Calculated properties

DD-PBE0 on HSE06 geometries gives the As_Si–H_i pair in 4H-SiC (4H polytype, charge +1, spin 1/2, on the quasi-cubic site of Si, about Cs symmetry, nucleus: Si with 4 C at 1.87 to 1.89 Å, 3.04 Å from the atom with the most spin, mean of 2 alike) (remark: this charge is never the stable one; the isotropic part lacks core polarization) a ²⁹Si isotropic hf coupling (A_xx + A_yy + A_zz)/3 of -22.2 MHz and an anisotropic part b of the silicon-29 hyperfine interaction (where A∥ = a + 2b) of -2.26 MHz. PBEsol on HSE06 geometries gives the Se_Si–V_Si pair in diamond cubic Si (charge +1, spin 1/2, about Cs symmetry, nucleus: Si with 4 Si at 2.36 Å, 3.81 Å from the atom with the most spin) (remark: the isotropic part lacks core polarization) a ²⁹Si isotropic hf coupling (A_xx + A_yy + A_zz)/3 of -18.0 MHz and an anisotropic part b of the silicon-29 hyperfine interaction (where A∥ = a + 2b) of -4.19 MHz. DD-PBE0 on HSE06 geometries predicts that a N_Si center in β-Si3N4 (charge -2, spin 1/2, about C1 symmetry, nucleus: Si with 4 N at 1.71 to 1.74 Å, 2.52 Å from the atom with the most spin) (remark: the isotropic part lacks core polarization) has a ²⁹Si isotropic hf coupling (A_xx + A_yy + A_zz)/3 of -50.0 MHz and an anisotropic part b of the silicon-29 hyperfine interaction (where A∥ = a + 2b) of -3.43 MHz. PBEsol on HSE06 geometries predicts that the N_O–H_i pair in α-quartz SiO2 in P3_221 (charge -1, spin 1/2, about C1 symmetry, nucleus: Si with 4 O at 1.66 to 1.70 Å, 2.29 Å from the atom with the most spin) (remark: this charge is never the stable one; the isotropic part lacks core polarization) has a ²⁹Si isotropic hf coupling (A_xx + A_yy + A_zz)/3 of -534 MHz and an anisotropic part b of the silicon-29 hyperfine interaction (where A∥ = a + 2b) of -24.9 MHz.